Computed values

ZnSiAsP (Cc) | DFT (r2SCAN) | field gradient Vzz (Zn) 1.90 ×10²¹ V/m² | field gradient's asymmetry (Zn) 0.42 | quadrupole coupling size (Zn) 5.60 MHz | highest NQR line (Zn) 1.63 MHz | field gradient Vzz (Si) -0.25 ×10²¹ V/m² | field gradient's asymmetry (Si) 0.83
K2NaPmBr6 (P21/c) | r²SCAN+rVV10 | volume 32.8 Å³/atom
ScHfAu (C2/m) | DFT (r2SCAN) | plasma frequency 3.22 eV | rms Fermi velocity 3.31 ×10⁵ m/s | resistivity times mean free path 17.3 ×10⁻¹⁶ Ω m² | lowest plasma frequency 2.20 eV | highest plasma frequency 3.77 eV | resistivity times mean free path along best axis 13.2 ×10⁻¹⁶ Ω m²
Ba₄Se (Pm3̄m) | r²SCAN+rVV10 | electrons per atom (filled shells, Ba 5p) 6.0 | band centre from the Fermi level (filled shells, Ba 5p) -14.64 eV | electrons per atom (filled shells, Se 4p) 5.5 | band centre from the Fermi level (filled shells, Se 4p) -3.55 eV
MgZn2-type SmOs₂ | DFT (r2SCAN) | states at the Fermi level per eV per atom of its element (Sm 5d) 0.40 | states at the Fermi level per eV per atom of its element (Os 5d) 1.16
RuCuAl2 (P4/mmm) | DFT (r2SCAN) | interband ε2 (0.5 eV) 54 | interband ε2 (0.75 eV) 25 | interband ε2 (1 eV) 21 | interband ε2 (1.25 eV) 17 | interband ε2 (1.5 eV) 14 | interband ε2 (2 eV) 9.7
Ti2Pd8Zn (C2/m) | DFT (r2SCAN) | mean Bader charge (Ti) 1.56 e | mean Bader charge (Pd) -0.45 e | mean Bader charge (Zn) 0.50 e
La₂Ir₅Ga₄ (Fmmm) | DFT (r2SCAN) | field gradient Vzz (La) -9.56 ×10²¹ V/m² | field gradient's asymmetry (La) 0.87 | quadrupole coupling size (La) 47.6 MHz | highest NQR line (La) 9.37 MHz | field gradient Vzz (Ga) -10.7 ×10²¹ V/m² | field gradient's asymmetry (Ga) 0.64
Sc₂TaCo₂ (Immm) | DFT (r2SCAN) | electrons per atom (filled shells, Sc 3d) 1.8 | band centre from the Fermi level (filled shells, Sc 3d) -1.89 eV | electrons per atom (filled shells, Ta 5d) 4.3 | band centre from the Fermi level (filled shells, Ta 5d) -2.18 eV | electrons per atom (filled shells, Co 3d) 7.9 | band centre from the Fermi level (filled shells, Co 3d) -2.12 eV
MgZn₃Al₂ (C2/c) | DFT (r2SCAN) | shear modulus 25.7 GPa | Young's modulus 69.1 GPa | Poisson ratio 0.35 | density 4.72 g/cm³ | hydrostatic bulk modulus 74.3 GPa | universal anisotropy index 0.91
Fe₂As₃Te (Pm) | DFT (r2SCAN) | mean Bader basin volume (Fe) 11.2 Å³ | mean Bader basin volume (As) 18.9 Å³ | mean Bader basin volume (Te) 22.6 Å³
BaAlAs₂ (Immm) | r²SCAN+rVV10 | mean Bader basin volume (Ba) 26.3 Å³ | mean Bader basin volume (Al) 8.4 Å³ | mean Bader basin volume (As) 35.9 Å³